Task: estimate the DFT (r2SCAN) result for intermetallic CaY2Cu2Al7 [R-3m].
Answer: average atomic basin volume of calcium from Bader analysis 14.0 Å3, average atomic basin volume of yttrium from Bader analysis 17.0 Å3, average atomic basin volume of copper from Bader analysis 22.7 Å3 and average atomic basin volume of aluminum from Bader analysis 18.5 Å3

Q: What does DFT (r2SCAN) give for intermetallic Ag6AuBi [P4/mmm]?
A: The average atomic basin volume of silver from Bader analysis is 17.8 Å3, the average atomic basin volume of gold from Bader analysis is 20.3 Å3 and the average atomic basin volume of bismuth from Bader analysis is 23.9 Å3.

Task: estimate the r2SCAN+U+rVV10 result for the thallium manganese chloride Tl2MnCl4 [P21/m].
Answer: average atomic basin volume of thallium from Bader analysis 31.0 Å3, average atomic basin volume of manganese from Bader analysis 13.2 Å3 and average atomic basin volume of chlorine from Bader analysis 31.5 Å3

Q: What does DFT (r2SCAN) give for the chromium titanium nitride CrTi5N6 [C2/m]?
A: The average atomic basin volume of chromium from Bader analysis is 7.8 Å3, the average atomic basin volume of titanium from Bader analysis is 7.7 Å3 and the average atomic basin volume of nitrogen from Bader analysis is 11.1 Å3.